Calculations on YCu3V4O12 (#12) with r2SCAN+U yield a states at the Fermi level of 0.12 per eV per atom.
Calculations on Sc8ZnC4 (#12) with r²SCAN yield a states at the Fermi level of 0.49 per eV per atom.
Calculations on Mg2Pt4Zn3 (#12) with r²SCAN yield a states at the Fermi level of 0.27 per eV per atom.
With r²SCAN, we obtain for ZrNi2Pt (#123) a states at the Fermi level of 0.31 per eV per atom.
Calculations on Ni3IrGe4 (#6) with r²SCAN yield a states at the Fermi level of 0.28 per eV per atom.
Calculations on ScFe2GaC (#63) with r²SCAN yield a states at the Fermi level of 0.47 per eV per atom.
With r²SCAN, we obtain for Cu2AlSe2S (#9) a states at the Fermi level of 0.57 per eV per atom.
Calculations on Ce3Rh3Si2 (Pnma) with r²SCAN yield a states at the Fermi level of 1.07 per eV per atom.
With r²SCAN, we obtain for BaAg7Al5 (#44) a states at the Fermi level of 0.27 per eV per atom.
Calculations on Sr4La2Sb3O2 (#139) with r2SCAN+rVV10 yield a states at the Fermi level of 0.37 per eV per atom.
With r2SCAN+U, we obtain for CsNp2F8 (#12) a states at the Fermi level of 0.77 per eV per atom.
With r²SCAN, we obtain for LiV2Se4 (#12) a states at the Fermi level of 0.41 per eV per atom.